DFT results

Crystal & Symmetry & Case & Theory & Remark & Lattice thermal conductivity at 200 K [W/(m K)] & Lattice thermal conductivity at 400 K [W/(m K)] & Lattice thermal conductivity at 600 K [W/(m K)] \\
\hline
zincblende silicon carbide & - & carbon-site iron, defect charge +1, 1 unpaired spin, Fe shifted off its lattice site, akin to an interstitial-vacancy complex, no phonon scattering by electrons or holes, 1E20 defects/cc & HSE06 (partly with r2SCAN force constants) + T-matrix and Boltzmann transport & the same calculation in r2SCAN missed its lab check on dopants that give free carriers; the defect's scattering is probably a little low; leaves out scattering by the defect's spin or reorientation; may not be converged in the phonon mesh; from a small supercell, whose images affect the defect strongly & 240 & 145 & 108 \\
carbon (C) & No. 227 & substitutional tellurium atom, 1E20 defects/cc, defect charge +2, free-carrier scattering off & PBEsol (partly with r2SCAN force constants) + T-matrix and Boltzmann transport & the same calculation in r2SCAN missed its lab check on dopants that give free carriers; from a small supercell, whose images affect the defect strongly & 610 & 441 & 400 \\
wurtzite aluminum nitride & No. 186 & aluminum-site rhenium, orientation-averaged, defect charge +2, spin moment 2 μ_B, concentration 1·10²⁰ cm⁻³, neglecting scattering by free electrons and holes & r2SCAN + T-matrix and Boltzmann transport & this method missed its lab check on dopants that give free carriers; the defect's scattering is probably a little low; leaves out scattering by the defect's spin or reorientation & 125 & 85.5 & 65.0 \\